Calculated properties

r2SCAN ΔSCF on r2SCAN+rVV10 geometries predicts that a surface Zn atom (bonded to 3 O, and to O of the adsorbate; 1.3 Å below the adsorbate-free surface's top heavy atom) beside the adsorbed product of the step O-ZnEt* + OH → O-Zn(OH)* + Et (earlier: ZnEt2 binds at O-H and loses Et as C2H6) on (0001) face of wurtzite-structure ZnO after hydroxylation, carrying 5.6 OH bridges per nm² (coverage 0.92 per nm²) (remark: its lab check passed, but had no case like this; the slab has an unscreened polarization field; the slab's own field lowers the top's lines by roughly 0.2 eV against the substrate's; its calibration, in a metal, may not carry over; the product may have lower forms) has an E_B(Zn 2p3/2) (adsorbate-free surface E_vac = 0, calibrated to one experimental line) of 1024.45 eV.